Computed values

Q: What does GGA-PBEsol give for substitutional Zr (Au site) at the 1/2⟨110⟩ dislocation of edge character in gold (Fm-3m, #225) (Burgers vector 1/2⟨110⟩, line along ⟨112⟩, glide plane (111), one defect per 10.0 Å of line)?
A: The shortest bond length of Zr at the dislocation core is 2.81 Å, the Löwdin atomic charge of Zr at the dislocation core is -0.04 e, the distance r from the core center, most stable site is 4.9 Å and the excess Voronoi volume of the lowest-energy site, evaluated in the undecorated dislocation core is 5.3 %.

Task: estimate the r2SCAN meta-GGA result for an extra Zr atom in amorphous InGaZnO4 (charge +4, mean over cells' lowest sites) (remark: this method missed its lab check; a learned potential made the glass).
Answer: separation of the zirconium atom from its closest neighbor 1.99 Å